| Compound | Case | Theory | Remark | Energy change on moving Al from the slab center to the given site (negative if downhill) [eV per Al] |
|---|---|---|---|---|
| a free-standing (001) film of 6 cation layers cut from polar orthorhombic (Pca21) ZrO2 | polar axis c, 1×2 cell, with 2 × (OH⁻ added on the positive face and H⁺ added on the negative face), doped with 1 Al for Zr and 1 F for O per 53 Å² cell, dopants in the outermost cation layer at the polarization's positive face | r²SCAN+rVV10 | this method missed its lab check; includes a rearrangement of a face with the dopants in the middle | -1.051 |
| unsupported ultrathin film of rutile-phase GeO<sub>2</sub> (P42/mnm) consisting of 6 cation planes parallel to (110) | 2 Al_Ge and 1 V_O in a bare 2×1 cell of 36 Å², dopants in the first subsurface cation layer | LDA on r²SCAN+rVV10 geometries | the same calculation in r2SCAN+rVV10 missed its lab check | -0.094 |